Ge2SiN4 (Pm), +3.6% shear strain between [001] and [010] | DFT-PBEsol (remark: doubtful) | hole mass (harmonic mean over directions): 5.894 m_e
orthorhombic intermetallic ScNbSn2 (Pmn21) | PET-OMat-S (machine-learned potential) (remark: without LO-TO splitting) | top optical phonon: 222 cm⁻¹
rhombohedral Ti7CN6 (R-3m), +2.4% axial strain in the [0001] direction | PET-OMat-S (machine-learned potential) | energy relative to the unstrained cell: 6.409 meV/atom | uniaxial stress, positive in tension: 8.980 GPa
Hf2Sn2TeS3Se4, sheet | rSCAN (remark: doubtful) | electron affinity: 5.9 eV